1. an interstitial N2 molecule in amorphous In-Ga-Zn oxide (In:Ga:Zn = 1:3:2), mean over sites beside voids: HSE06 (remark: a learned potential made the glass; not checked against measurements; a lower hop is often missed; one hop doesn't show how mobile it is) lowest single-jump migration energy E_m of N2 (charge 0) 1.76 eV
2. F_O in amorphous In-Ga-Zn-O (In:Ga:Zn = 2:3:1), site mean: r2SCAN (remark: a learned potential made the glass; not checked against measurements; a lower hop is often missed; one hop doesn't show how mobile it is) minimum migration barrier for a single F hop in the +1 charge state 1.53 eV
3. oxygen vacancy in amorphous In–Ta–O (In:Ta = 5:1), site mean: HISS (remark: a learned potential made the glass; not checked against measurements) minimum activation energy for a single vacancy jump, charge state +2 0.68 eV
4. hydrogen interstitial (H_i) in amorphous In-Sc oxide with In:Sc = 5:1, site mean: DD-PBE0 (remark: a learned potential made the glass; not checked against measurements) E_m,min for one proton hop to another O, q = +1 0.64 eV
5. an interstitial N2 molecule in amorphous Ga-Zn oxide (Ga:Zn = 1:1), mean over sites beside voids: HISS (remark: a learned potential made the glass; not checked against measurements; a lower hop is often missed; one hop doesn't show how mobile it is) lowest single-jump migration energy E_m of N2 (charge 0) 1.63 eV
6. O_i defect in amorphous In-Ga-Zn oxide, cation ratio In:Ga:Zn = 2:1:3, site mean: HSE06 (remark: a learned potential made the glass; not checked against measurements; it may sooner change its charge at some sites; a lower hop is often missed; the sites that gave a value needn't be typical) lowest single-hop barrier (charge -2, the spare oxide ion moves on) 0.98 eV
7. oxygen interstitial (O_i) in amorphous In-Ga oxide with In:Ga = 3:1, site mean: HSE06 (relaxed in HSE06) (remark: a learned potential made the glass; not checked against measurements; it may sooner change its charge at most sites; a lower hop is often missed) lowest single-hop barrier (charge 0, the O-O bond passes to another pair of O) 1.46 eV
8. Cl occupying the oxygen site in a-InGaZnO4, site mean: HSE06 (relaxed in HSE06) (remark: a learned potential made the glass; not checked against measurements; a lower hop is often missed; one hop doesn't show how mobile it is) minimum migration barrier for a single Cl hop in the +1 charge state 1.85 eV
9. O vacancy holding one H in amorphous In-Sb oxide (In:Sb = 5:1), site mean: HSE06 (relaxed in HSE06) (remark: a learned potential made the glass; not checked against measurements; in r2SCAN it would probably ionise first at some sites) minimum barrier for a single hop converting M–H to hydroxyl, q = +1 0.90 eV, E_a,min of a single metal-to-metal H hop, q = +1 1.71 eV
10. single hydrogen atom at an oxygen vacancy site in amorphous In-Sn-Zn oxide, cation ratio In:Sn:Zn = 3:1:2, site mean: HSE06 (relaxed in HSE06) (remark: a learned potential made the glass; not checked against measurements; only 6 of 12 sites gave a value; in r2SCAN it would probably ionise first at some sites) E_a,min of a single metal-to-metal H hop, q = +1 1.27 eV
11. interstitial H in amorphous In-Ga-Mg oxide (In:Ga:Mg = 1:1:1), mean over sites: HSE06 (remark: a learned potential made the glass; not checked against measurements) E_m,min for one proton hop to another O, q = +1 0.72 eV
12. oxygen vacancy in amorphous In–Sn–O (In:Sn = 5:1), site mean: DD-PBE0 (remark: a learned potential made the glass; not checked against measurements; only 5 of 24 sites gave a value; in r2SCAN it would probably ionise first at most sites; a larger cell would probably lower r2SCAN's barrier at most sites) minimum activation energy for a single vacancy jump, charge state 0 2.33 eV
13. oxygen vacancy in amorphous In–La–O (In:La = 5:1), site mean: r2SCAN (remark: a learned potential made the glass; not checked against measurements) minimum activation energy for a single vacancy jump, charge state +2 0.40 eV
14. interstitial H in amorphous Sn-Zn oxide (Sn:Zn = 1:1), mean over sites: r2SCAN (remark: a learned potential made the glass; not checked against measurements; in r2SCAN it would probably ionise first at some sites) E_a,min of a single metal-to-metal H hop, q = -1 0.91 eV
15. interstitial Cl in amorphous In-Zn oxide (In:Zn = 1:5), mean over sites: DD-PBE0 (remark: a learned potential made the glass; not checked against measurements; a lower hop is often missed; one hop doesn't show how mobile it is) minimum migration barrier for a single Cl hop in the -1 charge state 1.43 eV
16. Cl_i defect in amorphous In-Ga-Zn oxide, cation ratio In:Ga:Zn = 10:1:1, site mean: HSE06 (relaxed in HSE06) (remark: a learned potential made the glass; not checked against measurements; a lower hop is often missed; one hop doesn't show how mobile it is) minimum migration barrier for a single Cl hop in the -1 charge state 1.88 eV
17. N2_i molecule in a-In-Ga-Zn-O at an In:Ga:Zn atomic ratio of 3:1:1, mean over near-void sites: r2SCAN (remark: a learned potential made the glass; not checked against measurements; a lower hop is often missed; one hop doesn't show how mobile it is) lowest single-jump migration energy E_m of N2 (charge 0) 2.26 eV
18. interstitial H in amorphous In-Si-Zn oxide (In:Si:Zn = 3:1:2), mean over sites: HSE06 (relaxed in HSE06) (remark: a learned potential made the glass; not checked against measurements) E_m,min for one proton hop to another O, q = +1 0.70 eV
19. oxygen interstitial in a-Ga2O3, mean over 9 sites with 3 Ga around the defect's anion: HSE06 (remark: a learned potential made the glass; not checked against measurements; a lower hop is often missed) lowest single-hop barrier (charge -2, the spare oxide ion moves on) 1.05 eV